Formula & Space group & Method & Bulk modulus [GPa] & experimental value \\
\hline
AgCa$_{2}$Sr & Cmcm & r²SCAN & 21 & - \\
BeNaAsO$_{4}$ & I$\bar{4}$ & r²SCAN & 66 & - \\
Nb$_{5}$Zr & Cmmm & r²SCAN & 153 & - \\
YAg(SO4)2 & P21/m & r²SCAN & 47 & - \\
Ga$_{2}$AgRhLa & P4/nmm & r²SCAN & 96 & - \\
FeSr$_{2}$AsO$_{6}$ & Fm$\bar{3}$m & r²SCAN+U & 177 & - \\
HfCaSb & P4/nmm & r²SCAN+rVV10 & 69 & - \\
PtRhGe$_{2}$ & P2$_{1}$/m & r²SCAN & 171 & - \\
gamma-brass Zn$_{8}$Ag$_{5}$ & - & r²SCAN & 103 & - \\
Ga$_{3}$NiCa$_{3}$Si$_{2}$ & P$\bar{6}$2m & r²SCAN & 70 & - \\
Co$_{3}$CrV$_{2}$ & Cmmm & r²SCAN & 199 & - \\
Ga$_{4}$InPd$_{3}$Ba$_{2}$ & P$\bar{4}$m2 & r²SCAN & 69 & - \\
Ir$_{4}$ZrMg$_{3}$ & P4/mmm & r²SCAN & 173 & - \\
Ga$_{6}$PtRhBa$_{2}$ & R$\bar{3}$m & r²SCAN & 78 & - \\
SrPdAlSi2 & I-4m2 & r²SCAN & 94 & - \\
Al$_{2}$FeB$_{2}$ & P4/mbm & r²SCAN & 196 & - \\
Rh2O3(II)-type Ga$_{2}$O$_{3}$ & - & r²SCAN & 235 & Ga2O3 (β, C2/m): bulk modulus = 185 GPa (298 K, Voigt average of measured single-crystal stiffnesses) \\
AgNi$_{8}$Y$_{3}$ & R3m & r²SCAN & 135 & - \\
Y4Zn2S & C2/m & r²SCAN & 65 & - \\
Rh$_{2}$ErSi$_{2}$ & I4/mmm & r²SCAN & 171 & - \\
MgMn2F6 & R-3 & r²SCAN+U & 19 & - \\
Cs6AlSb3 & P21/m & r²SCAN+rVV10 & 15 & - \\
HfBaS$_{3}$ & C2/m & r²SCAN+rVV10 & 47 & - \\
Nb2MnFe3 & R-3m & r²SCAN & 161 & - \\